Simulation summary

adsorbate-free Ru (0001) facet, surface Ru atom (bonded to 9 Ru, and to Cl and Si of the adsorbate; level with the adsorbate-free surface's top heavy atom) beside reacted SiHCl3 (split into Cl2Si (on Ru), H (on Ru) and Cl (on Ru)), adsorption density 0.99 nm⁻² by RPBE ΔSCF on r2SCAN+rVV10 geometries (remark: its lab check passed, but had no case like this; other products may be lower) -> BE(Ru 3d5/2) relative to the Fermi edge with single-line experimental calibration 279.78 eV, binding energy offset of the ruthenium 3d5/2 photoemission peak from the substrate's own peak -0.21 eV